In2AlAs2Sb [Imm2], uniaxially strained by +1% along [001] | DFT (LDA) | lowest zone-centre optic mode frequency (negative when imaginary): 45.94 1/cm
ordered Zr0.5Ti0.5O2 [I-4m2], uniaxially strained by +0.5% along [110] | DFT-PBEsol | lowest zone-centre optic mode frequency (negative when imaginary): -141.1 1/cm
WC-type TaC [P-6m2] | PET-MAD-S 1.6 (machine-learned potential) | lowest zone-centre optic mode frequency (negative when imaginary): 429.8 1/cm
boron phosphide, sheet | r²SCAN+D3(BJ) | lowest zone-centre optic mode frequency (negative when imaginary): 310.1 1/cm
TiMoB4 [Pmmm] | MACE-MPA-0 (machine-learned potential) | lowest zone-centre optic mode frequency (negative when imaginary): 206.1 1/cm
CdHg2SeTe2 [P3m1] | PET-MAD-S 1.6 (machine-learned potential) | lowest zone-centre optic mode frequency (negative when imaginary): 14.90 1/cm
TaNb5AsP5 [Cm] | PET-MAD-S 1.6 (machine-learned potential) | lowest zone-centre optic mode frequency (negative when imaginary): 107.0 1/cm
Pb2SbBr [P3m1] | DFT-PBEsol | lowest zone-centre optic mode frequency (negative when imaginary): 50.44 1/cm
MgZnSi2O6 [R3] | SevenNet-l3i5 (machine-learned potential) | lowest zone-centre optic mode frequency (negative when imaginary): 152.5 1/cm
Y2InN3 [P-3m1], at 15 GPa | DFT-PBEsol | lowest zone-centre optic mode frequency (negative when imaginary): 117.6 1/cm | relative permittivity εr (electronic contribution, averaged over directions): 9.045
SrPd2As2 [I4/mmm], at 8 GPa | DFT (r2SCAN) | lowest zone-centre optic mode frequency (negative when imaginary): 56.83 1/cm
SrPbPBr, sheet | PBEsol+D3 | lowest zone-centre optic mode frequency (negative when imaginary): 57.24 1/cm
ordered In0.5Ga0.5Te [I4/mcm], uniaxially strained by +2.4% along [001], zero transverse strain | DFT-PBEsol | lowest zone-centre optic mode frequency (negative when imaginary): -41.53 1/cm
CdHgPCl [Pmm2] | DFT-PBE | lowest zone-centre optic mode frequency (negative when imaginary): 51.16 1/cm
ordered Ge0.25Si0.75 [C2], -1.5% equibiaxial strain in (001) | MACE-MPA-0 (machine-learned potential) | lowest zone-centre optic mode frequency (negative when imaginary): 85.23 1/cm
BaScSiH [P3m1], with the lattice vectors of BaAlSiH | DFT-PBEsol | lowest zone-centre optic mode frequency (negative when imaginary): 135.4 1/cm